{"formula": "hydroxylated (-111) face of monoclinic-phase HfO2 bearing 2.3 terminal and 2.3 bridging OH groups per square nanometer", "case": "C atom (bonded to 2 H and 2 C) of intact adsorbed Si(nPr)Cl3, coverage 0.76 per nm²", "xc": "HSE06 ΔSCF on r2SCAN+rVV10 geometries", "remark": "not checked against measurements; at best metastable, as a reacted form is lower", "core-level C 1s binding-energy shift (relative to C bonded to 2 H and 2 C in gaseous Si(nPr)Cl3) [eV]": -0.98}
{"formula": "O vacancy holding one H in amorphous In-Zn oxide (In:Zn = 1:3)", "case": "mean over sites, Fermi level at the conduction band minimum, against ½O2 and ½H2", "xc": "HISS", "remark": "a learned potential made the glass; not checked against measurements; some of its traps are shallow in r2SCAN, and may ionise in a larger cell", "energy of formation for charge state -1 [eV]": 4.97}